DFT results

In$_{3}$PAs$_{2}$ (C222$_{1}$) was studied in SevenNet-0 (machine-learned potential), where its B$_{0}$ equals 46 GPa. Within DFT (PBEsol), TaNbP2 (Cm) is found to have a B$_{0}$ of 211 GPa. Within DFT (r2SCAN), Ga$_{4}$SbAs$_{3}$ (P-43m) is found to have a B$_{0}$ of 67 GPa. chalcopyrite ZnSiAs$_{2}$ was studied in DFT (r2SCAN), where its B$_{0}$ equals 77 GPa.